DFT results

| Compound | Symmetry | Theory | Calculated band gap [eV] |
|---|---|---|---|
| hexagonal CuMnZr3As4 | P6_3mc, No. 186 | r²SCAN | 0.0 |